{"formula": "2H-WS2", "sg": "P63/mmc", "case": "interstitial As", "xc": "DD-RSH-CAM", "shortest As–S bond length, q = +2 [Å]": 2.46, "shortest As–S bond length, q = -1 [Å]": 2.05}
{"formula": "adsorbate-free Ru(0001) surface", "case": "ordered monolayer of the thiol C4H10S (R-SH → RS* + ½ H2, R = butyl), surface density 5.29 molecules per nm², 1 in each cell", "xc": "BEEF-vdW on rev-vdW-DF2 geometries", "remark": "not checked against measurements", "energy change per molecule on reaction of the gas with the uncoated surface (negative if energy is released) [eV]": -1.98, "φ (uncoated substrate) [eV]": 5.23}
{"formula": "one Nb atom on defect-free freestanding single-layer GaS", "xc": "HSE06+rVV10 on r2SCAN+rVV10 geometries", "remark": "not checked against measurements; the top is a crossing of two electronic states; the highest hop lies on one face, not in the crossing; a lower state that displaces an atom of the sheet isn't counted", "penetration barrier through the sheet from the most stable site [eV]": 1.97}
{"formula": "3C-carborundum", "sg": "No. 216", "case": "point defect I_C, +3 charge state, excluding phonon scattering by free carriers", "xc": "PBEsol (partly with r2SCAN force constants) + T-matrix and Boltzmann transport", "remark": "the same calculation in r2SCAN missed its lab check on dopants that give free carriers; the defect's scattering is probably a little low; may not be converged in the phonon mesh; from a small supercell, whose images affect the defect strongly", "number density of defects degrading the 300 K lattice thermal conductivity by 10% [cm⁻³]": 1.5e+18, "number density of defects degrading the 300 K lattice thermal conductivity by 50% [cm⁻³]": 3.5e+19}
{"formula": "formation of TiCl3 and SiCl4 from TiCl4 and SiCl3 via gas-phase abstraction", "xc": "r2SCAN-D4//ωB97X-D3(BJ)", "remark": "the same calculation in ωB97M-V missed its lab check on transition metals' reaction enthalpies", "ΔH of reaction at 298 K [kJ mol⁻¹]": -43.4}
{"formula": "monoclinic zirconium(IV) oxide", "sg": "No. 14", "case": "v_O-v_O, lowest-energy configuration for each charge state", "xc": "HSE06 hybrid DFT", "remark": "the supercell may bias an open shell's anisotropy; its two charges lie on unlike sites or axes; not checked against measurements", "CTL (0/-1) referenced to the valence band edge, cell volume changed hydrostatically by -1.5% [eV]": 4.769, "CTL (0/-1) referenced to the valence band edge, cell volume changed hydrostatically by +1.5% [eV]": 4.775, "defect level E(0/-1) − E_v, (001) biaxial strain of -2% [eV]": 4.902, "defect level E(0/-1) − E_v, (001) biaxial strain of +2% [eV]": 4.733, "(0/-1) charge transition level above the VBM at -1% strain under uniaxial stress along [100] [eV]": 4.813, "(0/-1) charge transition level above the VBM at +1% strain under uniaxial stress along [100] [eV]": 4.709}
{"formula": "Ge(100)-p(2×2) (clean, buckled dimers)", "case": "Hf atom (in C9H24HfN3; bonded to 3 N, and to 2 Ge of the surface) of the adsorbed product of the step Hf(NEtMe)4 → Hf(NEtMe)3* + NEtMe*, areal coverage of 0.78 per square nanometer", "xc": "r2SCAN ΔSCF on r2SCAN+rVV10 geometries", "remark": "not checked against measurements; the product may have lower forms; less sure, as electrons probably drifted into a level that the hole pulls down; less sure for a transition metal in a compound", "chemical shift of the Hf 4f7/2 binding energy relative to hafnium bonded to 4 nitrogen atoms in gaseous tetrakis(ethylmethylamido)hafnium [eV]": 0.59, "final-state (screening) part of the Hf 4f7/2 shift (relative to Hf bonded to 4 N in gaseous Hf(NEtMe)4) [eV]": -2.34}
{"formula": "NH3-facilitated water attack on cluster-modeled SiO2 (Si(OSiH3)2F-OSiH3) with Si-O bond rupture in an aqueous medium", "case": "3 additional explicit waters, etchant concentration 1 mol/L, associative mechanism, alternative to the lowest-energy path located", "xc": "PBE0-D3(BJ)/SMD//B3LYP-D4", "remark": "this method missed its lab check", "effective activation Gibbs energy at 25 °C (maximum rise above the lowest preceding minimum, reactants included) [kJ mol⁻¹]": 61.1}
{"formula": "one Cr atom on free-standing monolayer 1H-MoS2 with O substituting both S atoms of one column", "xc": "r2SCAN+rVV10", "remark": "this method missed its lab check; the path crosses beside the opening", "E_TS (through-sheet penetration, free atom = 0) [eV]": 1.42, "energy of the penetration transition state referenced to bulk Cr [eV]": 5.17, "transition-state energy for passing through the sheet, relative to an adatom on the pristine sheet [eV]": 2.79}
{"formula": "H-precovered Mo(110) (5.3 H per nm²) with adsorbed MoCl5", "case": "lateral cell area: 1.12 nm²", "xc": "r2SCAN+rVV10//rev-vdW-DF2", "remark": "the same calculation in rev-vdW-DF2 missed its lab check on clean surfaces; it may split as it lands", "adsorption energy (negative values indicate binding) [eV]": -6.93}
{"formula": "ZnO (zinc monoxide)", "case": "S_O-Li_i, charge +1, atom: Li with 3 O at 1.93 to 1.94 Å, 6 Zn at 2.42 to 2.50 Å and 1 S at 2.57 Å, part of the defect", "xc": "HSE06 ΔSCF on r2SCAN geometries", "remark": "such values missed their lab check, which had only other elements", "Li 1s XPS chemical shift vs. Li on the Zn site (q = -1) [eV]": 2.60}
{"formula": "bilayer of α-In2Se3-type Ga2S3 (fourfold side down) in AbBcA CbBaC stacking", "case": "sites labeled bottom to top, uppercase for anions and lowercase for cations", "xc": "optB86b-vdW", "remark": "not checked against measurements; sensitive to the choice of valence shells", "energy relative to AbBcA BaAcB stacking [meV per unit cell]": 1.88, "van der Waals gap (distance between facing atomic planes) [Å]": 3.103}
{"formula": "alpha-aluminium trifluoride", "case": "point defect N_i", "xc": "r2SCAN meta-GGA", "remark": "the spin is unsure; a lower state may be missing; the guest may have taken a host atom's site", "unpaired electron count at charge +3": 0.0, "unpaired electron count at charge -3": 0.0}
{"formula": "monoclinic P21/c HfO2 with 6.25% cation-site Sr doping and 3.12% of O sites vacant for charge compensation", "case": "epitaxial constraint: polar phase (001), biaxial strain -2%, orientation of lowest energy for this phase, 1 SQS, Hf30Sr2O62", "xc": "r2SCAN+rVV10", "mean BEC of Sr [e]": 2.65, "mean BEC of Hf [e]": 5.09, "mean BEC of O [e]": -2.55}
{"formula": "wurtzite AlN with In on 4.17% of the cation sites and Gd on 4.17% of the cation sites", "case": "stress-free, one quasi-random Al44In2Gd2N48 cell, single domain", "xc": "r2SCAN meta-GGA", "remark": "not checked against measurements", "piezoelectric modulus e33 [C/m²]": 1.47, "piezoelectric modulus e31 [C/m²]": -0.58, "piezoelectric modulus e15 [C/m²]": -0.33, "e31,eff of a substrate-clamped thin film [C/m²]": -1.04}
{"formula": "CH3C(O)CHCHCHC + O → CH2C(O)CHCHCHC + OH reaction with all species adsorbed on Rh(211)", "xc": "harmonic transition-state theory on r2SCAN+rVV10//rev-vdW-DF2", "remark": "the same calculation in rev-vdW-DF2 missed its lab check on barriers; the barrier may be too low, as DFT didn't follow the whole path; the slab's lower magnetic state isn't used", "log10 of the forward rate constant in s⁻¹ at 200 °C, per site at unit coverages": -0.1, "log10 of the forward rate constant in s⁻¹ at 300 °C, per site at unit coverages": 2.1, "log10 of the forward rate constant in s⁻¹ at 400 °C, per site at unit coverages": 3.6, "base-10 logarithm of the per-site reverse rate constant in s⁻¹ at 300 °C and unit coverages": 0.2}
{"formula": "acetic acid adsorbed on chlorinated monoclinic HfO2(-111), with 2.3 terminal Cl and 6.9 bridging Cl per nm²", "case": "coverage 0.76 per nm², intact", "xc": "r2SCAN+rVV10", "minimum O-Hf distance between adsorbate O and surface Hf [Å]": 2.24, "minimum H-bond length, adsorbate O-H···Cl (H···acceptor distance) [Å]": 2.08, "largest change in d(C–O) from the free to the adsorbed molecule [Å]": -0.053, "largest change in d(O–H) from the free to the adsorbed molecule [Å]": 0.028, "largest Δr(C–C) upon adsorption [Å]": -0.011}
{"formula": "N diffusion toward the bulk at the Al-terminated RuAl(100) surface", "case": "adsorbed nitrogen at 9.8 atoms per nm² (7 per cell), only the most loosely bound atom leaving the adlayer, from its most favorable surface site to its most favorable site at most 2.15 Å below the surface", "xc": "r2SCAN+rVV10 + harmonic transition-state theory on rescaled rev-vdW-DF2 geometries and vibrations", "remark": "not checked against measurements", "log₁₀ rate constant (s⁻¹) at 200 °C": -24.9, "log₁₀ rate constant (s⁻¹) at 300 °C": -18.3, "log₁₀ rate constant (s⁻¹) at 400 °C": -13.6}
{"formula": "low-density amorphous InGaZnO4 (5.53 g/cm³)", "case": "O atom (neighbours Zn at 1.88 Å (which has 4 O), In at 2.06 Å (5 O), In at 2.13 Å (6 O); 3.4 Å from the defect) at an O vacancy (charge +1; the missing O was bonded to 2 In and 1 Ga; nearest metals Ga at 1.3 Å, In at 1.9 Å, In at 2.7 Å, Ga at 3.3 Å and Zn at 3.6 Å)", "xc": "LAK on r2SCAN geometries", "remark": "a learned potential made the glass; this form is never the stable one in HSE06", "spin-up minus spin-down s-electron count in the atomic PAW sphere [electrons]": 0.004, "p component of the local spin magnetization in the PAW sphere [electrons]": 0.052}
{"formula": "η-Ni3Ti", "sg": "No. 194", "case": "cell and coordinates from the r²SCAN meta-GGA", "xc": "r2SCAN + Boltzmann transport with a constant mean free path", "remark": "this method missed its lab check; a component's sign depends on the scattering that is assumed; the bands' parts of the mean Hall coefficient nearly cancel, so unequal scattering could change even its sign", "ordinary R_H (B ∥ a, B → 0, 295 K) [×10⁻¹⁰ m³/C]": -6.67, "ordinary part of the weak-field Hall coefficient at 295 K for H//c (R_H < 0 if electron-like) [×10⁻¹⁰ m³/C]": 26.5, "direction-averaged ordinary low-field Hall coefficient R_H at 295 K (negative for electrons) [×10⁻¹⁰ m³/C]": 4.38}
{"formula": "Al (aluminium)", "sg": "No. 225", "case": "under uniaxial compression along [110], all other stress components relaxed", "xc": "r2SCAN meta-GGA", "remark": "past the peak, where the crystal may have given way; past the first instability in r2SCAN", "Al–Al bond length (most elongated bond, 25.5% compressive strain) [Å]": 3.850}
{"formula": "CH3/Ir(211)", "case": "lateral cell area: 1.09 nm²", "xc": "optB88-vdW//rev-vdW-DF2", "integral adsorption energy per adsorbate at 0.9 nm⁻² (negative if bound) [eV]": -2.60, "integral adsorption energy per adsorbate at 3.7 nm⁻² (negative if bound) [eV]": -2.52, "integral adsorption energy per adsorbate at 5.5 nm⁻² (negative if bound) [eV]": -2.37, "integral adsorption energy per adsorbate at 6.4 nm⁻² (negative if bound) [eV]": -2.33, "integral adsorption energy per adsorbate at 8.2 nm⁻² (negative if bound) [eV]": -2.24, "integral adsorption energy per adsorbate at 9.1 nm⁻² (negative if bound) [eV]": -2.16}
{"formula": "Co (cobalt metal)", "sg": "No. 194", "case": "randomly distributed C interstitials, 6.2 for every 100 sites of the host lattice, starting from ferromagnetic order", "xc": "r2SCAN on PBEsol geometries", "remark": "this functional tends to overestimate metals' moments", "mean absolute value of the on-site magnetic moments m_i [μB]": 1.61, "maximum absolute atomic magnetic moment [μB]": 2.00}
{"formula": "CH4 adsorbate on the Ni/Si-terminated NiSi(111) facet", "xc": "r2SCAN+rVV10//rev-vdW-DF2", "remark": "the same calculation in rev-vdW-DF2 missed its lab check", "adsorption energy (negative values indicate binding) [eV]": -0.16}